DFT results

Cu2Sb-type AsFe₂, v_Fe⁰ (9-fold site), in the arsenic-rich limit, using a cell of 24 atoms
functional: MACE-MPA-0 (machine-learned potential)
formation energy: -0.2 eV

(100)-oriented monoclinic Ga₂O₃ surface, 11.8-Å-thick slab
functional: PBE+D3(BJ)
remark: doubtful: it includes the strain energy of another functional's geometry
surface energy: 0.8 J/m2

(001)-oriented FeNi surface [Pmma, #51], 17.2-Å-thick slab
functional: r2SCAN
mean distance to the nearest neighbour: 2.452 Å
distance between the film's outermost nuclei: 15.52 Å
shortest distance between two atoms: 2.411 Å

(100)-oriented Al₆Cu surface [C2/m, #12], 13.3-Å-thick slab
functional: PBE
mean distance to the nearest neighbour: 2.676 Å
distance between the film's outermost nuclei: 12.37 Å
shortest distance between two atoms: 2.602 Å

KMnO2 [Pnma], neutral O vacancy (5-fold site), 32-atom cell
functional: PBEsol
net spin moment of the cell: 0.000 μB
largest spin moment on one atom: 2.908 μB

S₂Se₂SnW [P3m1, #156], v_S⁰ (next to 3 W), 24-atom supercell, referenced to the pure elements
functional: PET-OMat-S (machine-learned potential)
remark: doubtful: it includes the strain energy of another functional's geometry
formation energy: 3.6 eV

C₄Sn₃Zr [P-43m, #215]
functional: PBE
electron effective mass: 0.40 m_e

Sc3C2F [P-3m1], (11-20) surface, 6.6 Å film
functional: rSCAN
remark: doubtful: it includes the strain energy of another functional's geometry
surface energy: 2.1 J/m2

B₄ThW [Cmmm, #65], Fe_W, on 1 of 4 sublattice sites
functional: MACE-MPA-0 (machine-learned potential)
substitution energy: 0.1 eV

9R-ZnS [R3m], (11-20) surface, 5.7 Å film
functional: HSE06
electron affinity: 2.9 eV
observed: ZnS (zincblende, F-43m): electron affinity = 3.9 eV

4H-SiC [P63mc], (10-10) surface, 8.0 Å film, hydrogen-capped
functional: PBE
electron affinity: 2.3 eV

(11-20)-oriented AsTi surface [P6₃/mmc, #194], 7.2-Å-thick slab
functional: PBE
remark: doubtful: it includes the strain energy of another functional's geometry
surface energy: 1.3 J/m2